## triclinic AsB3InPSb2 (P1, #1)
LDA results
enthalpy of mixing ΔH_mix from the C2 end members InB3P2Sb2 and InB3As2Sb2: 0.853 meV per atom